{"formula": "monoclinic Ba2TiSe4", "sg": "P21/m, No. 11", "case": "holes", "xc": "HSE06 + spin-orbit coupling", "thermoelectric power (TEP) at 600 K with doping of 1e+18 per cubic centimetre [μV/K]": 689, "thermoelectric power (TEP) at 600 K with doping of 1e+19 per cubic centimetre [μV/K]": 490, "thermoelectric power (TEP) at 600 K with doping of 1e+20 per cubic centimetre [μV/K]": 292, "thermoelectric power (TEP) at 600 K with doping of 1e+21 per cubic centimetre [μV/K]": 97}